Calculated properties

Q: What does DFT (PBEsol) give for Fe (space group Im-3m) (tensile loading in the [110] direction, uniaxial stress state)?
A: The total magnetization per 1-atom cell under 12.5% tensile strain is 2.26 Bohr magnetons.